Simulation summary

At the PET-MAD (a learned potential) level, the Ru (10-13) GB with interstitial O (site 1, 3× supercell) shows an E_seg per defect of -0.736 eV and a volume expansion per unit boundary area of 0.181 angstrom.
According to PET-MAD (a learned potential), a Σ5 twist (100) grain boundary in Mo with its roomy atom taken out, in a 2-fold cell has an E_seg per defect of -0.324 eV, a grain-boundary energy γGB of 2.50 J m-2 and a volume expansion per unit boundary area of 0.220 angstrom.
According to PET-MAD (a learned potential, grain ang: 18, relaxed ang: 11), the Si-doped Ir Σ11(113) GB (interstitial site 1) has an E_seg per defect of -0.38 eV and a volume expansion per unit boundary area of 1.04 angstrom.
At the a tunnelling model on r2SCAN (VASP, relaxed) level, the As-doped a-Ti0.50(Si,Ge)0.50/Si0.5Ge0.5 contact (wide sample 6, dopant on Si site 3 in plane 2, coordination: 2 Ge + 2 Si) shows a log₁₀[ρc/(Ω cm²)] of -9.09.